Calculated properties

Q: What does rev-vdW-DF2 give for Ba2Mn2FeCoP4 (C222) (remark: doubtful: it includes the strain energy of another functional's geometry)?
A: The formation energy referenced to the I-4m2 phases of BaMnCoP2 and BaMnFeP2 is -39.20 meV per atom.